Formula; Space group; Functional; Magnetization M [μB/atom]
Ca3RhGa3; Imm2; DFT-r2SCAN; 0.00
arsenopyrite-type RuSbTe; P21/c; DFT-r2SCAN; 0.00
TiSn(BO3)2; R-3; DFT-r2SCAN; 0.00
ilmenite-type LiAsO3; R-3; DFT-r2SCAN; 0.00